Calculated properties

We ran DFT-LDA on HfNbCSi (R3m) and found that its density of states within about 0.2 eV of the Fermi level is 0.698 states/eV per atom and its mean Fermi velocity is 3.434 10⁵ m/s.

When ZrNi<sub>3</sub> (Pm-3m) (with the lattice vectors of TiNi<sub>3</sub>) is calculated with AM05 (remark: doubtful: the average over energy may be far from the value at the Fermi level itself, and can even change the other way), the density of states within about 0.2 eV of the Fermi level is 0.612 states/eV per atom and the mean Fermi velocity is 1.645 10⁵ m/s.

We ran DFT-LDA on TaNbMo<sub>3</sub>Mn (R3m) and found that its density of states within about 0.2 eV of the Fermi level is 1.314 states/eV per atom, its spin polarisation near the Fermi level is 7.68 % and its largest spin moment on one atom is 0.779 μB.

We ran LAK on Ca2InSb (Amm2) and found that its density of states within about 0.2 eV of the Fermi level is 0.594 states/eV per atom and its mean Fermi velocity is 3.647 10⁵ m/s.

When ScHfFe<sub>4</sub> (F-43m) (-3% biaxial strain parallel to (110)) is calculated with GGA-PBEsol, the density of states within about 0.2 eV of the Fermi level is 0.910 states/eV per atom, the spin polarisation near the Fermi level is 9.02 %, the largest spin moment on one atom is 1.547 μB and the mean in-plane stress, positive in tension is -9.505 GPa.

When TaVN2 (Imm2) is calculated with SCAN, the density of states within about 0.2 eV of the Fermi level is 0.071 states/eV per atom.

When Ir3MgN (Pm-3m) is calculated with GGA-PBE, the density of states within about 0.2 eV of the Fermi level is 0.793 states/eV per atom.

When LiPdAl<sub>2</sub> (Fm-3m) is calculated with rSCAN, the density of states within about 0.2 eV of the Fermi level is 0.213 states/eV per atom and the mean Fermi velocity is 11.20 10⁵ m/s.

When AgGaSSe (P3m1) is calculated with RPBE, the density of states within about 0.2 eV of the Fermi level is 0.408 states/eV per atom.

We ran WC on AlGa<sub>3</sub>P<sub>2</sub>Sb<sub>2</sub> (Cm) and found that its density of states within about 0.2 eV of the Fermi level is 0.320 states/eV per atom.

We ran PW91 on ZnTiIr<sub>2</sub> (Fm-3m) (-0.8% biaxial strain parallel to (111)) (remark: doubtful) and found that its density of states within about 0.2 eV of the Fermi level is 0.104 states/eV per atom.

We ran GGA-PBE on AgCuSn (I4mm) (at 16 GPa) and found that its density of states within about 0.2 eV of the Fermi level is 0.241 states/eV per atom and its mean Fermi velocity is 10.93 10⁵ m/s.

When SnTe (Fm-3m) (with the lattice vectors of GeTe) is calculated with r²SCAN (remark: doubtful), the density of states within about 0.2 eV of the Fermi level is 0.086 states/eV per atom.

When WSnS<sub>4</sub> (P-6m2) (with the lattice vectors of WReS<sub>4</sub>) is calculated with rev-vdW-DF2, the density of states within about 0.2 eV of the Fermi level is 0.166 states/eV per atom.

When PdAuAgBi (R-3m) (at a pressure of 10 GPa) is calculated with GGA-PBEsol, the density of states within about 0.2 eV of the Fermi level is 0.259 states/eV per atom.

We ran revPBE on beta-LiPb (Pm-3m) ([110] axis strained uniaxially by -2.4%) and found that its density of states within about 0.2 eV of the Fermi level is 0.369 states/eV per atom, its mean Fermi velocity is 12.99 10⁵ m/s, its energy relative to the unstrained cell is 1.008 meV/atom and its uniaxial stress, positive in tension is -1.012 GPa.

We ran DFT-LDA on Ge<sub>2</sub>Ga<sub>2</sub>Te<sub>5</sub> (P-3m1) (+2% biaxial strain parallel to (0001)) (remark: doubtful) and found that its density of states within about 0.2 eV of the Fermi level is 0.389 states/eV per atom and its energy relative to the unstrained cell is 5.317 meV/atom.

When zeta′-Au<sub>5</sub>Sn (R32) (with the lattice vectors of Au<sub>5</sub>Ga) is calculated with DFT-LDA, the density of states within about 0.2 eV of the Fermi level is 0.252 states/eV per atom.

We ran GGA-PBE on NbMoSSe<sub>3</sub> (P3m1) ([1-100] axis strained uniaxially by -1%) and found that its density of states within about 0.2 eV of the Fermi level is 0.455 states/eV per atom.

When LiIrAu (Imma) ([100] axis strained uniaxially by -1.2%) is calculated with GGA-PBEsol, the density of states within about 0.2 eV of the Fermi level is 0.392 states/eV per atom and the uniaxial stress, positive in tension is -3.200 GPa.

When rock-salt TiB is calculated with GGA-PBEsol, the density of states within about 0.2 eV of the Fermi level is 0.595 states/eV per atom, the mean Fermi velocity is 5.776 10⁵ m/s, the shear modulus (Hill average) is 83.75 GPa, the Young's modulus (Hill average) is 218.2 GPa, the elastic constant C11 is 442.6 GPa and the elastic constant C12 is 55.19 GPa. As measured, TiB (Pnma) has a Young's modulus of 467 GPa (whisker).

We ran r²SCAN on TaVC2 (P4/mmm) and found that its density of states within about 0.2 eV of the Fermi level is 0.494 states/eV per atom and its mean Fermi velocity is 5.336 10⁵ m/s.

When hcp Pd (P6<sub>3</sub>/mmc) ((10-10)-plane biaxial strain: +2%, cell clamped out of plane) is calculated with r²SCAN, the density of states within about 0.2 eV of the Fermi level is 2.240 states/eV per atom, the energy relative to the unstrained cell is 13.23 meV/atom and the mean in-plane stress, positive in tension is 6.736 GPa.

When HfVPtSe<sub>6</sub> (P3m1) ((11-20)-plane biaxial strain: +2%, cell clamped out of plane) is calculated with PBE+D3(BJ), the density of states within about 0.2 eV of the Fermi level is 0.328 states/eV per atom, the spin polarisation near the Fermi level is 67.86 %, the largest spin moment on one atom is 1.382 μB, the energy relative to the unstrained cell is 4.641 meV/atom and the mean in-plane stress, positive in tension is 1.859 GPa.

When 1T-PtSe<sub>2</sub> (-3% biaxial strain parallel to (0001)) is calculated with PBE+D3(BJ), the density of states within about 0.2 eV of the Fermi level is 0.240 states/eV per atom, the energy relative to the unstrained cell is 21.93 meV/atom and the mean in-plane stress, positive in tension is -5.897 GPa.

When ZrNiAl (P-62m) (on the lattice of YNiAl) is calculated with WC, the density of states within about 0.2 eV of the Fermi level is 0.818 states/eV per atom.

We ran GGA-PBEsol on rock-salt CdTe (Fm-3m) ([110] axis strained uniaxially by -0.75%) and found that its density of states within about 0.2 eV of the Fermi level is 0.436 states/eV per atom, its mean Fermi velocity is 5.802 10⁵ m/s, its energy relative to the unstrained cell is 0.251 meV/atom and its uniaxial stress, positive in tension is -0.366 GPa.

When HfWV2Si4 (Pm) is calculated with DFT-LDA, the density of states within about 0.2 eV of the Fermi level is 0.770 states/eV per atom.

When VCrN2 (P63/mmc) is calculated with vdW-DF2 (remark: doubtful), the density of states within about 0.2 eV of the Fermi level is 0.426 states/eV per atom.

When TiMoSi<sub>4</sub> (F222) ([100] axis strained uniaxially by +2%) is calculated with GGA-PBEsol, the density of states within about 0.2 eV of the Fermi level is 0.391 states/eV per atom, the energy relative to the unstrained cell is 5.968 meV/atom and the uniaxial stress, positive in tension is 7.133 GPa.

We ran GGA-PBEsol on PdNiGeSi (Pmn2<sub>1</sub>) ((001)-plane biaxial strain: -3%, cell clamped out of plane) and found that its density of states within about 0.2 eV of the Fermi level is 0.262 states/eV per atom, its energy relative to the unstrained cell is 31.97 meV/atom and its mean in-plane stress, positive in tension is -13.08 GPa.

We ran rev-vdW-DF2 on ZnSnO<sub>2</sub> (P-6m2) and found that its density of states within about 0.2 eV of the Fermi level is 0.157 states/eV per atom.